DFT results

| Formula | Symmetry | System | Functional | Remark | Result |
|---|---|---|---|---|---|
| the reaction Co(CH3CH(CH3)NCHCNCH(CH3)CH3)* → Co* + CH3CH(CH3)NCHCNCH(CH3)CH3* on Co/Si-terminated CoSi(100) | - | - | optB88-vdW//rev-vdW-DF2 | the same calculation in rev-vdW-DF2 missed its lab check | forward activation barrier from the adsorbed reactant 1.09 eV |
| dissociative electron capture by W(NO) to form W + NO⁻ in the gas phase | - | - | r²SCAN-D4//ωB97X-D3(BJ) | not checked against measurements; a ground state's spin is unsure | minimum energy thermochemically required for the reaction at 0 K 3.06 eV |
| Ti-doped Σ19 (116)[1-10] symmetric tilt grain boundary in bcc Mo | - | substituting for Mo 1.6 Å from the boundary plane, one solute atom per 0.61 nm² | r²SCAN | this method missed its lab check | dopant or impurity segregation energy, bulk Mo substitutional site as zero (negative if trapped) 0.05 eV |
| IrCl2(a) → IrCl(a) + Cl(a) on the Ir(111) facet | - | - | r²SCAN+rVV10//rev-vdW-DF2 | the same calculation in rev-vdW-DF2 missed its lab check; a bond is so stretched that an adsorbate may be little more than its pieces | forward activation barrier from the adsorbed reactant 0.27 eV |
| single Mn adatom on free-standing monolayer h-BN containing a B monovacancy with its 3 edge atoms substituted by O | - | - | r²SCAN+rVV10 | this method missed its lab check | binding energy at the global-minimum site with respect to the free atom, positive if bound 0.31 eV; ΔETS for atom permeation, referenced to the gas-phase atom 2.22 eV; lowest-energy-site energy with respect to bulk manganese 3.15 eV; transition-state energy of through-layer migration, bulk manganese as reference 5.68 eV; energy relative to an adatom on the pristine sheet at its deepest site -0.14 eV; energy relative to an adatom on the pristine sheet at the transition state for passing through 2.39 eV |
| amorphous HfO2 with 6.7 OH/nm² | - | tetrakis(tert-butoxo)hafnium adsorbed on a full inhibitor layer of butylphosphonic acid (bound by BuPO3H2 + OH* → PC4H10O3* + H2O; 3.3 per nm²), less one molecule per cell,, 1.19 nm² cell | optB88-vdW//r²SCAN+rVV10 | not checked against measurements; crowded by its periodic images; one patch of a glass that a learned potential made | molecular adsorption energy (negative if bound) -1.69 eV |
| gas-phase reaction [HfBr4]2 → 2 HfBr4 | - | - | PBE0-D3(BJ) | not checked against measurements | dissociation enthalpy at 298 K 28.0 kJ mol⁻¹; reaction entropy at 298 K and 1 bar 152 J/(mol K) |
| antipolar orthorhombic (Pbca) ZrO2 with Al on 6.25% of the cation sites and compensating vacancies on 1.56% of the O sites | - | clamped to the polar phase's (001) plane at +3% biaxial strain, in its own lowest orientation, one quasi-random Zr30Al2O63 cell | r²SCAN+rVV10 | not checked against measurements | minimum pseudocubic lattice parameter 4.893 Å; intermediate pseudocubic lattice parameter 5.195 Å; largest of the three pseudocubic cell lengths 5.414 Å |
| clean Ru(0001) | - | reaction [C2H5S]* + HfCp(NMe2)3 → NMe2* + [C2H5S]Hf(C5H5)(NMe2)2 (HfCp(NMe2)3 = (cyclopentadienyl)tris(dimethylamido)hafnium) at a full inhibitor layer of ethanethiol (bound by EtSH → C2H5S* + ½ H2; 6.3 per nm²), 1.57 nm² cell, gas at 10 Pa | transition-state theory on rev-vdW-DF2//r²SCAN+rVV10 | not checked against measurements; a structure isn't fully relaxed; an inhibitor lifts off the surface, over an unknown barrier; from a constrained structure, not a true saddle; the final products' energy is unknown; with estimated vibrations | log10 of the net rate per site in s⁻¹ at 150 °C, ignoring competing reactions -65.5; log10 of the net rate per site in s⁻¹ at 250 °C, ignoring competing reactions -54.3; log10 of the net rate per site in s⁻¹ at 350 °C, ignoring competing reactions -46.7 |
| Sr-Sn co-doped wurtzite AlN with 12.5% Sr and 12.5% Sn on the cation sites | - | stress-free, one quasi-random Al36Sr6Sn6N48 cell | HSE | - | piezoelectrically stiffened longitudinal sound velocity along the c axis 8.52 km s⁻¹ |
| InGaZnO4 in the amorphous phase | - | O atom (bonded to 2 In and 2 Ga; 3.41 Å from the defect) at an O vacancy (charge 0; the missing O was bonded to 3 In and 1 Zn; nearest metals In at 1.5 Å, In at 2.0 Å, In at 2.4 Å, Zn at 2.5 Å and Zn at 3.1 Å) | HSE06 on r²SCAN geometries | such values missed their lab check; a learned potential made the glass | oxygen-17 quadrupolar coupling C_Q 2.57 MHz |
| tetragonal Sn3Mg5K2 | I4/mmm | r2SCAN structure | HSE | - | a-axis ρ₀λ figure of merit in the constant-mean-free-path approximation 61.2 ×10⁻¹⁶ Ω m²; ρ₀λ product along c (constant mean free path approximation) 484 ×10⁻¹⁶ Ω m²; product of bulk resistivity and electron mean free path ρ0λ (constant λ, conductivity averaged over directions) 86.4 ×10⁻¹⁶ Ω m² |
| Rh | Fm-3m | Be on Rh's site at the coherent twin boundary on (111) | RPBE on r²SCAN geometries | not checked against measurements | segregation energy at the site closest to the fault plane (negative = bound) -0.088 eV |
| amorphous mixed oxide of indium, gallium and zinc in the atomic proportions 10:1:1 | - | O atom (bonded to 2 In and 1 Zn; 2.99 Å from the defect) at interstitial H (charge -1; as H on metal; nearest metals In at 1.8 Å, In at 1.9 Å, Ga at 3.1 Å, Ga at 3.3 Å and In at 3.3 Å) | r²SCAN | such values missed their lab check; a learned potential made the glass; usually not the lowest form at this charge; includes a lasting rearrangement of the glass | oxygen-17 quadrupolar coupling C_Q 5.33 MHz; electric field gradient asymmetry parameter 0.27 |
| an O vacancy in amorphous In-Ga-Zn oxide (In:Ga:Zn = 3:1:2) | - | 168-atom sample no. 2 | HISS | a learned potential made the glass; not checked against measurements | defect level +2/0 below EC (positive = below the CBM), with each charge state at its minimum-energy site 0.01 eV |
| amorphous In-Zn oxide (In:Zn = 1:1) | - | Zn atom (neighbours O at 1.87, 1.91 and 2.00 Å; H at 1.63 Å; nearest metal Zn at 2.85 Å; 1.63 Å from the defect) at interstitial H (charge 0; as H on metal; nearest metals Zn at 1.6 Å, Zn at 1.9 Å, In at 2.4 Å, Zn at 3.1 Å and Zn at 3.2 Å) | r²SCAN | a learned potential made the glass; the structure isn't a minimum in HSE06; this form is never the stable one in HSE06 | s-like net spin within the atom's PAW radius -0.007 electrons; p-orbital spin population in the atom's PAW sphere 0.022 electrons; d-projected spin population within the atomic PAW sphere 0.068 electrons |
| densified a-SiO2 | - | one HF molecule, at one cell's bottleneck, in a ring of 10 Si and 10 O atoms, centred 1.78 Å from the nearest atom of the undisturbed glass, closest contact H to O 1.57 Å | transition-state theory on r²SCAN+rVV10 | not checked against measurements; the glass is a bond-switching model; uncertain by an order of magnitude or more; a real film may be far more permeable | log₁₀ gas permeability in mol·m/(m²·s·Pa), that cell, dilute limit, 200 °C -21.8; log₁₀ gas permeability in mol·m/(m²·s·Pa), that cell, dilute limit, 400 °C -19.9; log₁₀ gas permeability in mol·m/(m²·s·Pa), that cell, dilute limit, 900 °C -17.8 |
| HfSiO4 | I41/amd | vacancy of O, charge -1, spin 1/2, about Cs symmetry, nucleus: Hf with 7 O at 2.11 to 2.26 Å, 3.36 Å from the atom with the most spin | HSE | hardly checked against measurements for such a metal; this charge is never the stable one; the orbital term is left out, and may be large; the isotropic part lacks core polarization | Hf-177 isotropic HFCC 70.0 MHz; b(¹⁷⁷Hf) in A∥ = a + 2b 8.59 MHz |
| adsorbed CH3CCH2 on Si-terminated NiSi2(111) | - | - | r²SCAN+rVV10//rev-vdW-DF2 | the same calculation in rev-vdW-DF2 missed its lab check | ΔE_form (ref. CH4(g) and H2(g)) 2.62 eV |
| isolated neutral La–Lu atom pair | - | lowest electronic state found, relative to the separate atoms | scalar-relativistic r²SCAN | not checked against measurements | interatomic potential energy U(r) at r = 0.4 Å 8491.6 eV; interatomic potential energy U(r) at r = 0.45 Å 5838.8 eV; interatomic potential energy U(r) at r = 0.5 Å 4150.3 eV; interatomic potential energy U(r) at r = 0.6 Å 2247.9 eV; interatomic potential energy U(r) at r = 0.7 Å 1272.3 eV; interatomic potential energy U(r) at r = 0.8 Å 750.3 eV |
| bare Cu(111) | - | tetrakis(dimethylamido)hafnium adsorbed on a full inhibitor layer of thiophene (bound by thiophene → C4H3S* + ½ H2; 4.7 per nm²), 1.48 nm² cell | r²SCAN+rVV10 | not checked against measurements | molecular adsorption energy (negative if bound) -0.61 eV |
| amorphous oxide of In and Ga in the atomic ratio 1:1 | - | O atom (bonded to 3 Ga; 3.23 Å from the defect) at an O vacancy holding one H (charge +1; as H on metal; the missing O was bonded to 2 In and 2 Ga; nearest metals In at 2.2 Å, Ga at 2.4 Å, Ga at 2.4 Å, In at 2.8 Å and Ga at 3.4 Å) | r²SCAN | such values missed their lab check; a learned potential made the glass | oxygen-17 quadrupolar coupling C_Q 5.16 MHz; electric field gradient asymmetry parameter 0.40 |
| amorphous Al2O3 with 7.2 OH/nm² | - | reaction OH* + triazole → C2H2N3* + H2O (triazole = 1,2,4-triazole), 1.11 nm² cell, gas at 10 Pa | transition-state theory on optB88-vdW//r²SCAN+rVV10 | not checked against measurements; one patch of a glass that a learned potential made; other bonds change too; the slab has a lower form | Arrhenius activation energy for product desorption into the gas phase at 250 °C 0.61 eV; common logarithm of k_des in s⁻¹ for the volatile product at 250 °C 10.9 |
| amorphous TiO2 with 4.1 OH/nm² | - | MoCl5 adsorbed on a full inhibitor layer of acetic acid (bound by AcOH + OH* → C2H3O2* + H2O; 4.1 per nm²), less one molecule per cell,, 1.46 nm² cell, gas at 10 Pa | transition-state theory on r²SCAN+rVV10 | not checked against measurements; one patch of a glass that a learned potential made; with estimated vibrations | log10(equilibrium coverage) of the molecularly adsorbed species at 400 °C, as a fraction of sites and with reactions neglected -6.0 |
| Al(C2H5)I* → AlI* + C2H5* reaction on aluminum-terminated γ-TiAl(110) | - | - | RPBE//rev-vdW-DF2 | - | forward activation barrier from the adsorbed reactant 0.44 eV |
| gaseous CH2FCCH2 | - | - | ωB97M-V//ωB97X-D3(BJ) | not checked against measurements | IP_ad 7.91 eV |
| elementary step SiF2N(CH3)2* + * → SiFN(CH3)2* + F* on tetragonal WSi2(112) with Si termination | - | - | rev-vdW-DF2 | not checked against measurements | reaction energy relative to isolated adsorbed species, without coadsorbate interactions 0.30 eV |
| wurtzite gallium nitride | P6_3mc | In replacing Ga neighboring a N vacancy, net spin 0 μB at charge +1 and 1 μB at charge 0 | r²SCAN | one charge would lose its carrier to a band; from an extrapolated curve; such barriers missed their lab check, and real ones can be far lower | Marcus barrier height for electron trapping at the defect with charge +1 0.17 eV; Marcus barrier for valence-band hole capture by the 0 charge state 1.29 eV |
| gaseous Mo(CO)5(PF3)⁻ | - | doublet, anion of: pentacarbonyl(trifluorophosphine)molybdenum | ωB97X-D3(BJ) | - | highest CO ligand spin population (Hirshfeld) 0.15; Hirshfeld spin population on the trifluorophosphine ligand 0.42 |
| amorphous mixed oxide of indium, gallium and zinc in the atomic proportions 5:1:6 | - | Zn atom (bonded to 3 O; to 4 O without the defect; 1.84 Å from the defect) at an O vacancy (charge 0; the missing O was bonded to 3 In and 1 Zn; nearest metals In at 1.5 Å, Zn at 1.8 Å, In at 2.3 Å, In at 2.9 Å and Zn at 3.3 Å) | LAK on r²SCAN geometries | such values missed their lab check; a learned potential made the glass | ⁶⁷Zn quadrupole coupling constant (C_Q) -19.8 MHz |
| the gas-phase abstraction SiH2I2 + SiH3 → SiH2I + SiH3I | - | - | ωB97M-V//ωB97X-D3(BJ) | - | κ_Eckart (highest TS, 100 °C) 1; κ_Eckart (highest TS, 200 °C) 1; κ_Eckart (highest TS, 300 °C) 1; κ_Eckart (highest TS, 400 °C) 1 |
| amorphous oxide of In and Ga in the atomic ratio 1:5 | - | Ga atom (bonded to 4 O; 3.40 Å from the defect) at interstitial H (charge +1; as a hydroxyl; nearest metals Ga at 2.4 Å, Ga at 2.5 Å, In at 2.5 Å, Ga at 2.8 Å and Ga at 2.9 Å) | LAK on r²SCAN geometries | such values missed their lab check; a learned potential made the glass | ⁷¹Ga quadrupolar coupling constant C_Q 21.7 MHz |